Computed values

Crystal  Case  Method  Remark  Result
bare (110) surface of rutile TiO2  ligand transfer O* + SO2Cl2 → O-SO2Cl* + Cl*, which hands Cl to a top Ti atom (originally bonded to 5 O), 1.15 nm² supercell  HSE06-D3(BJ)//r2SCAN+rVV10  not checked against measurements; sensitive to the slab's thickness  ΔE_ads before reaction (negative if bound) -1.08 eV; reaction energy from the separated reactants to the product -2.57 eV
H-covered silicon (001) surface with 2×1 periodicity, apart from the reaction site, containing one Sb atom in the nearest like top-layer site not bonded to the reaction site  reaction SiH2Cl2(g) → SiH2Cl* + Cl* (dissociative adsorption) at the two atoms of one dimer (bare Si and bare Si), no H on Sb, 2.36 nm² surface cell  HSE06-D3(BJ)//r2SCAN+rVV10  not checked against measurements  adsorption energy of the reactant before it reacts (negative values mean binding) -0.56 eV; reaction energy relative to the separated reactants -2.61 eV
bare Mo(110)  etch step SF6(g) → 4 F (each on 3 Mo) + SF2 (on 2 Mo) (SF6 breaking its S-F bond), 1.12 nm² cell  rev-vdW-DF2//r2SCAN+rVV10  not checked against measurements  ΔE_ads before reaction (negative if bound) -0.19 eV; reaction energy from the separated reactants to the product -9.11 eV
diamond(111), with one H on each top C atom  reaction C-H* + MoO2Cl2 → C-MoO2Cl* + HCl (ligand exchange on a hydrogen-ended surface), 0.88 nm² supercell  HSE06-D3(BJ)//r2SCAN+rVV10 with a ωB97M-V cluster correction  not checked against measurements; its electronic state is in doubt  adsorption energy of the reactant before it reacts (negative values mean binding) -0.36 eV
β-Si3N4(0001), surface coverage 6.0 NH2 nm⁻² and 6.0 NH nm⁻²  reaction N-H* + Mo(NtBu)2(NMe2)2 → N-Mo(NtBu)2(NMe2)* + HNMe2 (first ligand exchange), 1.50 nm² supercell  RPBE//r2SCAN+rVV10  not checked against measurements  adsorption energy of the reactant before it reacts (negative values mean binding) 0.54 eV; ΔE_rxn from the separated reactants to the separated products 0.53 eV; reaction energy excluding product desorption (separated reactants to adsorbed products) 2.06 eV
GaN(10-10) passivated with a single NH2 on every outermost Ga and a single H on every outermost N  etch step *Ga + *NH2 + HF(g) → *Ga-F + NH3(g) (HF turning NH2 into NH3), cell area 0.99 nm²  RPBE//r2SCAN+rVV10  not checked against measurements  ΔE_ads prior to reaction (< 0 when bound) -0.28 eV; ΔE (separated reactants → separated products) -1.08 eV; final-state energy relative to the separated reactants (products still adsorbed) -1.09 eV; desorption energy of the gas-phase product 0.01 eV
Si(100)-(2×1):H with one H per dimer atom  etch step (*Si)2(*SiH)Si(NH2) + HF(g) → (*Si)2SiF(NH2) + *SiH2 (HF breaking the Si-Si dimer bond), cell area 1.18 nm²  r2SCAN+rVV10  not checked against measurements  ΔE_ads prior to reaction (< 0 when bound) -0.59 eV; reaction energy from separated reactants to product -1.53 eV
OH-covered a-InGaZnO4 with 6.9 OH nm⁻²  reaction O-InCl2* + H2O → O-InCl(OH)* + HCl (co-reactant's ligand exchange; following O-H* + InCl3 → O-InCl2* + HCl; the grafted In is bonded to three O of the surface), 1.16 nm² supercell  RPBE//r2SCAN+rVV10  not checked against measurements; one patch of a glass that a learned potential made  adsorption energy of the reactant before it reacts (negative values mean binding) -0.49 eV; ΔE_rxn from the separated reactants to the separated products 0.38 eV
AlN(10-10), outermost Al atoms each bonded to one NH2, outermost N atoms each bonded to one H  reaction N-AlCl2* + NH3 → N-AlCl(NH2)* + HCl (co-reactant's ligand exchange; following N-H* + AlCl3 → N-AlCl2* + HCl; the grafted Al is bonded to one N and two NH2 of the surface), 0.93 nm² supercell  RPBE//r2SCAN+rVV10  not checked against measurements  adsorption energy of the reactant before it reacts (negative values mean binding) 0.01 eV; ΔE_rxn from the separated reactants to the separated products 1.03 eV; reaction energy excluding product desorption (separated reactants to adsorbed products) 0.54 eV; E_des of the gaseous product 0.49 eV
clean Ge(001)-2×1, strained by +1.5% in its plane  reaction Si2H6(g) → Si2H5* + H* (dissociative adsorption) at the two atoms of one dimer (bare Ge and bare Ge), 2.64 nm² cell  HSE06-D3(BJ)//r2SCAN+rVV10  not checked against measurements  adsorption energy of the reactant before it reacts (negative values mean binding) -0.75 eV; reaction energy relative to the separated reactants -1.95 eV
adsorbate-free Si0.5Ge0.5(001)-(2×1) with its in-plane lattice constrained to that of Si (−2.0%)  reaction AsH3(g) → AsH2* + H* (dissociative adsorption) at the two atoms of one dimer (bare Si and bare Si), 2.36 nm² supercell  r2SCAN+rVV10  not checked against measurements; one random arrangement of the alloy  adsorption energy of the reactant before it reacts (negative values mean binding) -1.08 eV; reaction energy relative to the separated reactants -2.44 eV
α-AlF3(01-12) with one added AlF3 unit  ligand transfer F* + Al(CH3)3 → CH3* + AlF(CH3)2, which hands CH3 to the added Al atom (originally bonded to 5 F), 1.92 nm² cell  ωB97M-V//r2SCAN+rVV10  not checked against measurements  ΔE_ads before reaction (negative if bound) -1.88 eV; ΔE_rxn (separated reactants → separated products) -0.35 eV; E(adsorbed products) − E(separated reactants) -2.46 eV; desorption energy (E_des) of the gas-phase product 2.11 eV
NiCl2(10-14) slab  ligand transfer Cl* + CF3COOH → CF3COO* + HCl, which hands CF3COO to a top Ni atom (originally bonded to 5 Cl), 1.44 nm² supercell  RPBE//r2SCAN+rVV10  not checked against measurements  ΔE_ads before reaction (negative if bound) -0.21 eV; ΔE_rxn (separated reactants → separated products) 0.68 eV; E(adsorbed products) − E(separated reactants) 0.91 eV; desorption energy (E_des) of the gas-phase product -0.24 eV; overall reaction energy for the lowest-energy surface structure found, separated reactants to separated products 0.78 eV
otherwise H-covered 4H-SiC(000-1) with bilayer steps  reaction SiCl2(g) → SiCl2* (addition to dangling bonds; the Si atom bridges the two sites) at an atom of a step's edge and a top atom bonded to it (bare Si and bare C), 2.62 nm² cell  HSE06-D3(BJ)//r2SCAN+rVV10 with a ωB97M-V cluster correction  not checked against measurements; one of the step's bonds has already formed  adsorption energy of the reactant before it reacts (negative values mean binding) -1.84 eV
α-cristobalite SiO2(101) with 4.9 single silanols per nm²  etch step (*O)3Si(CF3) + HCl(g) → (*O)2SiCl(CF3) + *OH (HCl breaking the Si-O back bond), 1.63 nm² cell  r2SCAN+rVV10  not checked against measurements  ΔE_ads prior to reaction (< 0 when bound) -0.42 eV; reaction energy from separated reactants to product 0.26 eV; net energy change from non-interacting reactants to product at the preferred site among those tested 0.06 eV
Re(0001) at zero adsorbate coverage  etch step HF(g) → F (on 3 Re) + H (on 3 Re) (HF breaking its H-F bond), 1.05 nm² supercell  RPBE//r2SCAN+rVV10  not checked against measurements  ΔE_ads before reaction (negative if bound) 0.05 eV; reaction energy from the separated reactants to the product -0.68 eV